ordered MoSe1.25Te0.75 (P3m1), +3.6% equibiaxial strain in (0001), other strain components zero by PBE+D3(BJ) => strain energy 31.04 meV per atom, average in-plane normal stress (+ tensile, − compressive) 6.258 GPa
AlB3N4 (P-4m2), -1.5% biaxial strain in the (110) plane by DFT (PBE) => theoretical minimum direct energy gap 3.325 eV
Sr2In2O5 (Ima2), using the Ba2In2O5 cell parameters by optB88-vdW => theoretical band gap 0.92 eV
lead hafnium oxide (PbHfO3) (Pm-3m), using the PbTiO3 cell parameters by RPBE => electron band mass 0.26 m₀
Sr2CrReO6 (Fm-3m), -1.2% biaxial strain in the (111) plane by DFT (PBEsol) (remark: doubtful) => electronic DOS in a window of about ±0.2 eV centered on the Fermi energy 0.229 states/eV per atom, electron spin polarization in an energy window around E_F -98.03 %, largest local magnetic moment (spin contribution) 2.168 μB, strain energy 3.668 meV per atom, average in-plane normal stress (+ tensile, − compressive) -3.980 GPa
Zr3TiPt4Si4 (Pm) by DFT (r2SCAN) => theoretical band gap 0.00 eV
Sr2TiMnO6 (P4/mmm), under biaxial strain of -1.6% in the (001) plane by DFT (PBEsol) (remark: not the ground state) => cell volume per atom 11.1 Å^3/atom
NbWSi4 (Amm2), +1.2% biaxial strain in the (010) plane by DFT (PBE) => cell volume per atom 14.7 Å^3/atom